Calculated properties

formula  symmetry  theory  remark  enthalpy of formation [eV per atom]
MnMo6Se8  R-3, no. 148  optB88-vdW  doubtful: it includes the strain energy of another functional's geometry  -0.45
B2FeV2  Pmc2_1, no. 26  DFT-PBE  -  -0.66
ordered PbSn2S1.5Se1.5  P2/m, no. 10  MACE-MPA-0 (machine-learned potential)  -  -0.46
AgCuO  Cmcm, no. 63  DFT (LDA)  -  -0.36
Dy2Co7In16  Cmmm  DFT-PBE  -  -0.05
Sn2GeC  Pm  DFT-PBEsol  -  0.51
NbO6Pb2Sc  Amm2, no. 38  DFT-PBE  doubtful: it includes the strain energy of another functional's geometry  -2.28
Ga2LaLuO6  P4/mmm, no. 123  MACE-MPA-0 (machine-learned potential)  -  -2.63